Compound; System; Functional; Remark; Initial-state O 1s core-level binding energy shift relative to the O average in the defect-free film [eV]; Initial-state O 1s core-level binding energy shift relative to the same atom in the defect-free structure [eV]
amorphous InGaZnO4 (cooled at 270 K/ps); "O atom (bonded to 2 In, 1 Ga and 1 Zn; 2.75 Å from the defect) at interstitial H (charge -1; as H on metal; nearest metals Zn at 1.6 Å, Ga at 2.4 Å, Ga at 2.6 Å, Zn at 3.3 Å and Zn at 3.4 Å)"; r²SCAN; "not checked against measurements; a learned potential made the glass; usually not the lowest form at this charge; includes a lasting rearrangement of the glass; without the cell's charged background, about 0.2 eV higher per unit of positive charge; with the core hole its sign may differ"; -0.30; -0.16